We ran PBEsol on r2SCAN geometries on tin on a silicon site at an antiphase domain boundary lying on (110) in cubic SiC (F-43m) (after a lateral shift from the ideal structure, charge state 0) (remark: not checked against measurements; the reference site may not be converged) and found that its segregation energy (on the site nearest the fault plane, negative if bound) is -0.091 eV and its segregation energy (on the lowest site near the fault, negative if bound) is -0.199 eV. When Ag-site Ru at the energy barrier top for 1/6[11-2] shear on (111) in cubic Ag (Fm-3m) is calculated with PBEsol on r2SCAN geometries (remark: not checked against measurements; this method finds another magnetic state), the segregation energy (on the site nearest the fault plane, negative if bound) is 0.102 eV and the segregation energy (on the lowest site near the fault, negative if bound) is 0.004 eV. We ran r2SCAN meta-GGA on Bi_Ta at the (112) CTB in cubic Ta (Im-3m) (laterally displaced from the ideal structure) (remark: not checked against measurements; the reference site may not be converged) and found that its segregation energy (on the site nearest the fault plane, negative if bound) is -0.047 eV. When Mo in place of one Si atom 3.0 Å below the Co/Si-terminated CoSi(100) surface is calculated with r2SCAN+rVV10 on rescaled rev-vdW-DF2 geometries (remark: the same calculation in rev-vdW-DF2 missed its lab check on pure metals; the slab may have a lower magnetic state), the segregation energy (from the like site 4.4 Å deep, negative if this site is favored) is -0.06 eV. When P substituting for N at the I2 intrinsic stacking fault on (0001) in hexagonal GaN (P63mc) (net charge 0 e) is calculated with PBEsol on r2SCAN geometries (remark: not checked against measurements), the segregation energy (on the site nearest the fault plane, negative if bound) is -0.074 eV. When Mo-site Ru at the energy barrier top for 1/2[11-1] shear on (112) in cubic Mo (Im-3m) is calculated with PBEsol on r2SCAN geometries (remark: not checked against measurements), the segregation energy (on the site nearest the fault plane, negative if bound) is -0.673 eV. We ran HSE06 on r2SCAN geometries (VASP) on a substitutional nitrogen atom occupying the germanium site at the (0001) stacking fault of type I3 (T2) in hexagonal Ge (P63/mmc) (net charge +1 e) (remark: not checked against measurements; the charge may not stay on the guest) and found that its segregation energy (on the site nearest the fault plane, negative if bound) is -0.001 eV and its segregation energy (on the lowest site near the fault, negative if bound) is 0.001 eV. When cadmium on an aluminum site at an antiphase domain boundary lying on (110) in cubic AlAs (F-43m) (after a lateral shift from the ideal structure, charge state -1) is calculated with HSE06 on r2SCAN geometries (remark: not checked against measurements; the reference site may not be converged), the segregation energy (on the site nearest the fault plane, negative if bound) is 0.131 eV and the segregation energy (on the lowest site near the fault, negative if bound) is -0.110 eV. We ran RPBE on r2SCAN geometries on Ge on Zr's site at the coherent twin boundary through the cations on (111) in ZrN (Fm-3m) (remark: not checked against measurements; the reference site may not be converged) and found that its segregation energy (on the site nearest the fault plane, negative if bound) is 0.075 eV and its segregation energy (on the lowest site near the fault, negative if bound) is -0.073 eV. We ran RPBE on rescaled rev-vdW-DF2 geometries on a single Co dopant replacing a host atom 2.1 Å under the Ru(0001) surface (remark: the same calculation in rev-vdW-DF2 missed its lab check on pure metals; its moment differs between functionals, so its structure may too; reference state: a lower magnetic state may have been missed) and found that its segregation energy (from the like site 4.2 Å deep, negative if this site is favored) is 0.04 eV. We ran RPBE on r2SCAN geometries on W-site In at the energy barrier top for 1/2[11-1] shear on (112) in cubic W (Im-3m) (remark: not checked against measurements) and found that its segregation energy (on the site nearest the fault plane, negative if bound) is -0.938 eV. When Si on In's site at the antiphase boundary on (110) in InAs (F-43m) (after sliding sideways from the ideal structure, charge +1) is calculated with r2SCAN meta-GGA (remark: not checked against measurements; the reference site may not be converged), the segregation energy (on the site nearest the fault plane, negative if bound) is -0.201 eV. When interstitial C at the intrinsic stacking fault on (111) in Cu (Fm-3m) is calculated with r2SCAN meta-GGA (remark: not checked against measurements), the segregation energy (on the lowest site in the fault, negative if bound) is -0.210 eV. We ran r2SCAN meta-GGA on Cd_B at the (111) intrinsic stacking fault in cubic BN (F-43m) (net charge -1 e) (remark: not checked against measurements) and found that its segregation energy (on the site nearest the fault plane, negative if bound, from the side of the polar fault on which the guest's energy is lower) is -0.560 eV. When La on Ir's site at the intrinsic stacking fault on (111) in Ir (Fm-3m) is calculated with PBEsol on r2SCAN geometries (remark: not checked against measurements), the segregation energy (on the site nearest the fault plane, negative if bound) is -0.409 eV. We ran PBEsol on rescaled r2SCAN geometries (VASP) on Te_Si at the (111) CTB in cubic Si (Fd-3m) (net charge 0 e) (remark: not checked against measurements) and found that its segregation energy (on the site nearest the fault plane, negative if bound) is 0.004 eV and its segregation energy (on the lowest site near the fault, negative if bound) is -0.108 eV.